[HSE06] La12AgCu11O36 [P-1]: mass per unit volume = 7.27 g/cm^3, signed distance to the hull of all other phases (positive above) = 92 meV atom⁻¹
[r2SCAN] Ni2FeTe4 [C2/m]: mass per unit volume = 7.55 g/cm^3, signed distance to the hull of all other phases (positive above) = 71 meV atom⁻¹, cohesive energy E_c = 3.42 eV per atom, DOS(E_F) = 0.62 per eV per atom
[r2SCAN] cubic IrPtZnAl [#216]: mass per unit volume = 14.45 g/cm^3, signed distance to the hull of all other phases (positive above) = 102 meV atom⁻¹, cohesive energy E_c = 5.20 eV per atom, DOS(E_F) = 0.37 per eV per atom
[r²SCAN+rVV10] orthorhombic ThTeSe [#62]: mass per unit volume = 8.66 g/cm^3, signed distance to the hull of all other phases (positive above) = -86 meV atom⁻¹, cohesive energy E_c = 5.67 eV per atom